We ran rev-vdW-DF2//r2SCAN+rVV10 on the reaction O-H* + RuO4 → O-RuO3(OH)* on methyl-functionalized amorphous SiO2 (model of SiOCH) with 2.8 Si-CH3/nm² and 1.4 OH/nm² (1.45 nm² cell) (remark: r2SCAN+rVV10 missed its lab check on barriers; one patch of a glass that a learned potential made; the slab may have a lower form) and found that its transition-state energy relative to the separated reactants is 0.83 eV.